Computed values

hexagonal BN (boron nitride) (P6̄m2), 2D sheet, 1 layer; DFT-r2SCAN (remark: doubtful: it includes the strain energy of another functional's geometry); energy of formation: -1.36 eV per atom
Ti2CN (Pmmn); DFT-PBEsol; density of states within about 0.4 eV of the Fermi level: 0.292 states/eV per atom
rhombohedral In₅PAs₃Sb (112̄0) (R3m), 6.5 Å film; DFT-PBEsol; electron affinity: 4.56 eV
trigonal MoNbSe₃Te (P3m1), neutral selenium vacancy defect (Vac_Se) (site 2 of 3), 24-atom cell; r2SCAN+rVV10; density of states within about 0.4 eV of the Fermi level: 0.261 states/eV per atom
orthorhombic SnSi₃ (001) (Cmcm), 8.0 Å film, hydrogen-capped; DFT-r2SCAN; electron affinity: 3.43 eV
tetragonal HfGeSi₄N₈ (I4̄); DFT-PBEsol; mean electronic relative permittivity: 5.515; long-wavelength refractive index (mean over directions): 2.348; birefringence (extraordinary less ordinary index): 0.002
CrO2, (001) film, about 7 Å thick, with Se for the outermost O; WC; density of states within about 0.2 eV of the Fermi level: 0.501 states/eV per atom; spin polarisation near the Fermi level: 81.91 %; largest spin moment on one atom: 2.039 μB
Ba2MgInSiGe (Cm); DFT-PBEsol; density of states within about 0.4 eV of the Fermi level: 0.484 states/eV per atom; energy of mixing from Ba2MgInGe2 and Ba2MgInSi2 in the Pmm2 structure: 0.121 meV/atom
rutile (titanium dioxide), (110) slab, 9.7 Å film; DFT-PBE; electron affinity: 6.03 eV [observed: TiO2 (rutile, P42/mnm): electron affinity 4 eV (single crystal, derived from Au barrier height, assuming effective mass 9 m0, Au Schottky barrier)]
trigonal MoWSSe₃ (P3m1), substitutional vanadium on the molybdenum site, 1 in 4; PBE+D3(BJ); lattice constant a: 3.255 Å; lattice constant c: 12.42 Å; mean distance from the doped site to its 6 nearest neighbours: 2.419 Å; change in volume per atom: -0.835 %
monoclinic Li₃Na₃Cl₄I₂ (P2/m), neutral sodium vacancy defect (Vac_Na) (next to 3 Cl and 3 I), 24-atom cell; DFT-PBE (remark: doubtful: the moment doesn't fit the electron count, so bands are partly filled on this k-mesh); net spin moment of the cell: 0.556 μB; largest spin moment on one atom: 0.180 μB
rhombohedral InLiAsCl (112̄0) (R3m), 6.3 Å film; DFT-PBEsol; electron affinity: 4.00 eV